First-principles data

conversion of H2O and SiF(OH)(OSiH3)2 to HF and Si(OH)2(OSiH3)2 in an aqueous medium, undissociated species, c = 1 mol/L, pure H2O as implicit solvent only
functional: LC-ωPBE-D3(BJ)/SMD//B3LYP-D4
remark: checked against only a few measurements; the continuum hydrates HF too weakly
reaction free energy at 25 °C: 29.9 kJ mol⁻¹

conversion of Cl2 and Ga(OH)2(PH2)(H2O) to PH2Cl and GaCl(OH)2(H2O) in an aqueous medium, undissociated species, c = 1 mol/L, pure H2O as implicit solvent only
functional: LC-ωPBE-D3(BJ)/SMD//B3LYP-D4
remark: checked against only a few measurements
reaction free energy at 25 °C: -271.1 kJ mol⁻¹

conversion of CH3C(O)OOH and SiH4 to CH3COOH and SiH3(OH) in an aqueous medium, undissociated species, c = 1 mol/L, pure H2O as implicit solvent only
functional: ωB97M-V/SMD//B3LYP-D4
remark: checked against only a few measurements
reaction free energy at 25 °C: -416.0 kJ mol⁻¹
electronic reaction energy ΔE: -425.0 kJ mol⁻¹

the aqueous reaction CH3C(O)OOH + SiH(GeH3)2(SiH3) → CH3COOH + Si(OH)(GeH3)2(SiH3), undissociated molecules at 1 mol/L in pure water, no explicit solvent
functional: ωB97M-V/SMD//B3LYP-D4
remark: checked against only a few measurements
reaction free energy at 25 °C: -398.4 kJ mol⁻¹
electronic reaction energy ΔE: -405.6 kJ mol⁻¹

conversion of Si(NH2)4 and H2O2 to NH3 and Si(NH2)3(OOH) in an aqueous medium, undissociated species, c = 1 mol/L, pure H2O as implicit solvent only
functional: LC-ωPBE-D3(BJ)/SMD//B3LYP-D4
remark: checked against only a few measurements
reaction free energy at 25 °C: -32.8 kJ mol⁻¹

reaction HF + Si(OH)3(OAs(OH)2) → As(OH)3 + SiF(OH)3 in aqueous solution, undissociated species, c = 1 mol/L, pure H2O as implicit solvent only
functional: ωB97M-V/SMD//B3LYP-D4
remark: checked against only a few measurements; the continuum hydrates HF too weakly
reaction free energy at 25 °C: -41.3 kJ mol⁻¹
electronic reaction energy ΔE: -22.5 kJ mol⁻¹

conversion of CH3C(O)OOH and SiH(SiH3)2(OSiH3) to CH3COOH and Si(OH)(SiH3)2(OSiH3) in an aqueous medium, undissociated species, c = 1 mol/L, pure H2O as implicit solvent only
functional: PBE0-D3(BJ)/SMD//B3LYP-D4
remark: checked against only a few measurements
reaction free energy at 25 °C: -424.4 kJ mol⁻¹

reaction HCl + Hf(NH2)3(NHHf(NH2)3) → HfCl(NH2)3 + Hf(NH2)4 in aqueous solution, undissociated species, c = 1 mol/L, pure H2O as implicit solvent only
functional: PBE0-D3(BJ)/SMD//B3LYP-D4
remark: checked against only a few measurements
reaction free energy at 25 °C: -112.4 kJ mol⁻¹

[In(OH)3(NH2)]⁻ + HF → [InF(OH)3]⁻ + NH3 (in water), undissociated species, c = 1 mol/L, pure H2O as implicit solvent only
functional: DLPNO-CCSD(T)/CBS//B3LYP-D4 plus ωB97M-V/SMD solvation
remark: checked against only a few measurements; the continuum hydrates HF too weakly; continuum solvation is poor at so high a charge
reaction free energy at 25 °C: -92.7 kJ mol⁻¹

the aqueous reaction S(O)2(OH)(OOH) + SiH(SiH3)3 → H2SO4 + SiH(SiH3)2(OSiH3), undissociated molecules at 1 mol/L in pure water, no explicit solvent
functional: DLPNO-CCSD(T)/CBS//B3LYP-D4 plus ωB97M-V/SMD solvation
remark: checked against only a few measurements
reaction free energy at 25 °C: -505.6 kJ mol⁻¹

the aqueous reaction HCl + V(O)(OH)2(OV(O)(OH)2) → V(O)Cl(OH)2 + V(O)(OH)3, undissociated molecules at 1 mol/L in pure water, no explicit solvent
functional: ωB97M-V/C-PCM//B3LYP-D4
remark: checked against only a few measurements
reaction free energy at 25 °C: -13.0 kJ mol⁻¹

the aqueous reaction HF + SiH2(OH)(SiH2PH2) → SiH2F(OH) + SiH3(PH2), undissociated molecules at 1 mol/L in pure water, no explicit solvent
functional: DLPNO-CCSD(T)/CBS//B3LYP-D4 plus ωB97M-V/SMD solvation
remark: checked against only a few measurements; the continuum hydrates HF too weakly
reaction free energy at 25 °C: -144.4 kJ mol⁻¹

conversion of HF and SiF2(NHSiH3)2 to SiF3(NHSiH3) and SiH3(NH2) in an aqueous medium, undissociated species, c = 1 mol/L, pure H2O as implicit solvent only
functional: ωB97M-V/SMD//B3LYP-D4
remark: checked against only a few measurements; the continuum hydrates HF too weakly
reaction free energy at 25 °C: -54.6 kJ mol⁻¹
electronic reaction energy ΔE: -46.4 kJ mol⁻¹

the aqueous reaction H3PO4 + Si(OH)(OSiH3)2(NHSiH3) → Si(OH)(OSiH3)(NHSiH3)(OP(O)(OH)2) + SiH3(OH), undissociated molecules at 1 mol/L in pure water, no explicit solvent
functional: DLPNO-CCSD(T)/CBS//B3LYP-D4 plus ωB97M-V/SMD solvation
remark: checked against only a few measurements
reaction free energy at 25 °C: 10.0 kJ mol⁻¹

aqueous reaction H2O + [PH(O)2(OPH(O)2)]²⁻ → [PH(O)2(OH)]⁻ + [PH(O)2(OH)]⁻, undissociated species, c = 1 mol/L, pure H2O as implicit solvent only
functional: LC-ωPBE-D3(BJ)/SMD//B3LYP-D4
remark: checked against only a few measurements; continuum solvation is poor at so high a charge
reaction free energy at 25 °C: -11.1 kJ mol⁻¹

aqueous reaction H11N5Si3 (SMILES N[Si]1(N)N[SiH2]N[SiH2]N1) + H3PO4 → Si(NH2)2(OP(O)(OH)2)(NHSiH2NHSiH2NH2), undissociated species, c = 1 mol/L, pure H2O as implicit solvent only
functional: r²SCAN-D4/SMD//B3LYP-D4
remark: checked against only a few measurements
reaction free energy at 25 °C: -71.4 kJ mol⁻¹

aqueous reaction Si(OH)2(OSiH3)(CH=CH2) + H2O → Si(OH)3(CH=CH2) + SiH3(OH), undissociated species, c = 1 mol/L, pure H2O as implicit solvent only
functional: r²SCAN-D4/SMD//B3LYP-D4
remark: checked against only a few measurements
reaction free energy at 25 °C: 4.4 kJ mol⁻¹

conversion of HF and SiH2(GeH3)2 to SiH2F(GeH3) and GeH4 in an aqueous medium, undissociated species, c = 1 mol/L, pure H2O as implicit solvent only
functional: ωB97M-V/SMD//B3LYP-D4
remark: checked against only a few measurements; the continuum hydrates HF too weakly
reaction free energy at 25 °C: -91.7 kJ mol⁻¹
electronic reaction energy ΔE: -83.6 kJ mol⁻¹

conversion of H2O2 and SiH(OH)(SiH3)(OSiH3) to H2O and Si(OH)2(SiH3)(OSiH3) in an aqueous medium, undissociated species, c = 1 mol/L, pure H2O as implicit solvent only
functional: r²SCAN-D4/SMD//B3LYP-D4
remark: checked against only a few measurements
reaction free energy at 25 °C: -446.5 kJ mol⁻¹

aqueous reaction HF + H10Si5 (SMILES [SiH2]1[SiH2][SiH2][SiH2][SiH2]1) → SiH2F(SiH2SiH2SiH2SiH3), undissociated species, c = 1 mol/L, pure H2O as implicit solvent only
functional: LC-ωPBE-D3(BJ)/SMD//B3LYP-D4
remark: checked against only a few measurements; the continuum hydrates HF too weakly
reaction free energy at 25 °C: -72.8 kJ mol⁻¹

aqueous reaction Si(OH)3(CH=CH2) + HF → CH2(=CH2) + SiF(OH)3, undissociated species, c = 1 mol/L, pure H2O as implicit solvent only
functional: ωB97M-V/C-PCM//B3LYP-D4
remark: checked against only a few measurements
reaction free energy at 25 °C: -141.1 kJ mol⁻¹

conversion of HCl and GaCl2(AsH2)(H2O) to AsH3 and GaCl3(H2O) in an aqueous medium, undissociated species, c = 1 mol/L, pure H2O as implicit solvent only
functional: ωB97M-V/C-PCM//B3LYP-D4
remark: checked against only a few measurements
reaction free energy at 25 °C: -52.5 kJ mol⁻¹

conversion of HBr and In(OH)2(AsH2)(H2O) to AsH3 and InBr(OH)2(H2O) in an aqueous medium, undissociated species, c = 1 mol/L, pure H2O as implicit solvent only
functional: DLPNO-CCSD(T)/CBS//B3LYP-D4 plus ωB97M-V/SMD solvation
remark: checked against only a few measurements
reaction free energy at 25 °C: -62.9 kJ mol⁻¹

the aqueous reaction Si(OH)(NH2)2(OSiH3) + H3PO4 → Si(OH)(NH2)2(OP(O)(OH)2) + SiH3(OH), undissociated molecules at 1 mol/L in pure water, no explicit solvent
functional: ωB97M-V/SMD//B3LYP-D4
remark: checked against only a few measurements
reaction free energy at 25 °C: -16.9 kJ mol⁻¹
electronic reaction energy ΔE: -26.8 kJ mol⁻¹

the aqueous reaction Si(OH)2(CH3)(OSiH3) + NH3 → Si(OH)2(CH3)(NH2) + SiH3(OH), undissociated molecules at 1 mol/L in pure water, no explicit solvent
functional: PBE0-D3(BJ)/SMD//B3LYP-D4
remark: checked against only a few measurements
reaction free energy at 25 °C: 52.2 kJ mol⁻¹

conversion of HF and Si(OSiH3)3(NHSiH3) to SiF(OSiH3)3 and SiH3(NH2) in an aqueous medium, undissociated species, c = 1 mol/L, pure H2O as implicit solvent only
functional: PBE0-D3(BJ)/SMD//B3LYP-D4
remark: checked against only a few measurements; the continuum hydrates HF too weakly
reaction free energy at 25 °C: -61.6 kJ mol⁻¹

the aqueous reaction H3PO4 + [Si(OH)3(OIn(OH)3)]⁻ → [P(O)(OH)2(OIn(OH)3)]⁻ + Si(OH)4, undissociated molecules at 1 mol/L in pure water, no explicit solvent
functional: ωB97M-V/SMD//B3LYP-D4
remark: checked against only a few measurements
reaction free energy at 25 °C: -43.6 kJ mol⁻¹
electronic reaction energy ΔE: -52.1 kJ mol⁻¹

conversion of CH3C(O)OOH and SiH2F(GeH3) to CH3COOH and SiH2F(OGeH3) in an aqueous medium, undissociated species, c = 1 mol/L, pure H2O as implicit solvent only
functional: ωB97M-V/SMD//B3LYP-D4
remark: checked against only a few measurements
reaction free energy at 25 °C: -468.2 kJ mol⁻¹
electronic reaction energy ΔE: -474.7 kJ mol⁻¹

conversion of CH3C(O)OOH and Si(OH)(GeH3)2(SiH3) to CH3COOH and Si(OH)(GeH3)2(OSiH3) in an aqueous medium, undissociated species, c = 1 mol/L, pure H2O as implicit solvent only
functional: DLPNO-CCSD(T)/CBS//B3LYP-D4 plus ωB97M-V/SMD solvation
remark: checked against only a few measurements
reaction free energy at 25 °C: -527.4 kJ mol⁻¹

aqueous-phase reaction of CH3COOH with Si(OH)(OSiH3)3 to form Si(OH)(OSiH3)2(OC(O)(CH3)) and SiH3(OH), undissociated species, c = 1 mol/L, pure H2O as implicit solvent only
functional: ωB97M-V/SMD//B3LYP-D4
remark: checked against only a few measurements
reaction free energy at 25 °C: 25.7 kJ mol⁻¹
electronic reaction energy ΔE: 20.7 kJ mol⁻¹

conversion of HF and SiH2(NH2)(NHSiH3) to SiH2F(NH2) and SiH3(NH2) in an aqueous medium, undissociated species, c = 1 mol/L, pure H2O as implicit solvent only
functional: PBE0-D3(BJ)/SMD//B3LYP-D4
remark: checked against only a few measurements; the continuum hydrates HF too weakly
reaction free energy at 25 °C: -74.0 kJ mol⁻¹

conversion of HF and GeCl(OH)2(OGeH3) to GeH3(OH) and GeFCl(OH)2 in an aqueous medium, undissociated species, c = 1 mol/L, pure H2O as implicit solvent only
functional: r²SCAN-D4/SMD//B3LYP-D4
remark: checked against only a few measurements; the continuum hydrates HF too weakly
reaction free energy at 25 °C: -21.9 kJ mol⁻¹